Computed values

At the the Wannier-Mott model (on r²SCAN's masses and permittivity) level, CdGeN2 (space group Pna21) (remark: by the Wannier-Mott model) shows a calculated electron–hole binding energy counted in the optical gap E_opt of 0.04 eV.

According to the Wannier-Mott model (on r²SCAN's masses and permittivity), In2GeSe (space group I-42d, tetragonal) (remark: by the Wannier-Mott model) has a calculated electron–hole binding energy counted in the optical gap E_opt of 0.00 eV.